Computed values

1. NaAuTe2O8 in C2/m: DFT (r2SCAN) magnetic moment 0.00 μ_B/atom
2. monoclinic KBaVSe₄ in P2₁/m: DFT-PBE magnetic moment 0.00 μ_B/atom
3. NiBe in Pm-3m, no spin: DFT (r2SCAN) B_0 199 GPa
4. Cu2TaPN4 in I-4: r2SCAN+rVV10 E_form -0.53 eV per atom